DFT results

Rh7Al (space group Fm-3m), Au substitutional on Rh (next to 2 Al and 10 Rh), 1 in 28
functional: LDA
remark: doubtful: it includes the strain energy of another functional's geometry
energy of substitution: 0.57 eV

ordered Ge0.7Si0.3 (space group I-4m2), Ga substitutional on Ge (site 3 of 4), 1 in 21
functional: HSE06
energy of substitution: 0.48 eV

ZrO2 (space group P42/nmc), Cd substituting for Zr, 1 in 16
functional: r2SCAN
energy of substitution: 11.60 eV

Nb4NiInC2 (space group P-6m2), Co substituting for Ni, 1 in 4
functional: PET-OMat-S (machine-learned potential)
energy of substitution: 0.23 eV